Simulation summary

When B2 AuZn (biaxially strained by -2.4% in the (001) plane) is calculated with DFT (PBEsol), the density is 14.27 g/cm³, the mean distance to the nearest neighbour is 2.710 Å, the shortest distance from Zn to its first shell of neighbours is 2.710 Å, the longest distance from Zn to its first shell of neighbours is 2.710 Å and the strain normal to the (001) plane is 4.580 %.
When Co1 Ga1 Ni1 Ti1 in No. 99 is calculated with DFT (PBE), the density is 7.580 g/cm³, the mean distance to the nearest neighbour is 2.541 Å, the lattice constant a is 3.030 Å, the lattice constant c is 5.612 Å and the mean distance from the Ga site to its 14 nearest neighbours is 2.735 Å.
We ran DFT (PBE) on Na2 Nb1 O6 Ta1 in No. 225 and found that its density is 5.488 g/cm³, its mean distance to the nearest neighbour is 2.152 Å, its lattice constant a is 7.954 Å and its shortest distance from Nb to another atom is 1.986 Å.
When Al1 N3 Sc1 Y1 in No. 44 is calculated with r2SCAN meta-GGA, the density is 4.830 g/cm³, the mean distance to the nearest neighbour is 2.157 Å, the lattice constant a is 3.152 Å, the lattice constant b is 4.659 Å, the lattice constant c is 9.499 Å and the mean distance from the Al site to its 6 nearest neighbours is 2.194 Å.
When ordered Cs0.8K0.2F in No. 12 is calculated with DFT (PBE), the density is 4.115 g/cm³, the mean distance to the nearest neighbour is 2.903 Å, the lattice constant a is 14.06 Å, the lattice constant b is 4.222 Å, the lattice constant c is 10.41 Å and the β of the conventional cell is 119.6 °.
When ordered Ga0.5Al0.5Sb in No. 156 is calculated with DFT (PBEsol), the density is 4.902 g/cm³, the mean distance to the nearest neighbour is 2.652 Å, the lattice constant a is 4.324 Å, the lattice constant c is 7.118 Å and the shortest distance from Ga to another atom is 2.651 Å.
We ran DFT (PBE) on hcp hafnium in No. 194 and found that its density is 13.14 g/cm³, its mean distance to the nearest neighbour is 3.137 Å, its lattice constant a is 3.208 Å, its lattice constant c is 5.064 Å and its mean distance from the Hf site to its 12 nearest neighbours is 3.172 Å. As measured, it has a density of 13.36 g/cm³ (hcp) and a = 3.206, c = 5.087 Å (α, hcp, 298 K).
We ran DFT (PBEsol) on stishovite (SiO2) in P42/mnm (at 4 GPa) and found that its density is 4.286 g/cm³, its mean distance to the nearest neighbour is 1.762 Å and its shortest distance from Si to another atom is 1.762 Å. Experiment gives SiO2 (stishovite, P42/mnm) at ambient pressure a density of 4.287 g/cm³ (X-ray density).
When Na1 O3 Ti1 in No. 99 is calculated with DFT (PBEsol), the density is 3.024 g/cm³, the mean distance to the nearest neighbour is 1.959 Å, the lattice constant a is 3.576 Å, the lattice constant c is 5.106 Å and the mean distance from the Na site to its 8 nearest neighbours is 2.607 Å.
We ran DFT (PBEsol) on TiAs in Fm-3m and found that its density is 6.054 g/cm³, its mean distance to the nearest neighbour is 2.563 Å, its lattice constant a is 5.126 Å and its mean distance from the As site to its 6 nearest neighbours is 2.563 Å.
We ran DFT (PBE) on C2 Sr1 V2 in No. 99 (AFM, alternating (110) planes) and found that its density is 4.192 g/cm³ and its mean distance to the nearest neighbour is 2.118 Å.
When C1 N2 Nb2 V1 in No. 107 is calculated with DFT (PBE), the density is 7.362 g/cm³, the mean distance to the nearest neighbour is 2.116 Å, the lattice constant a is 3.098 Å, the lattice constant c is 13.01 Å and the mean distance from the V site to its 6 nearest neighbours is 2.165 Å.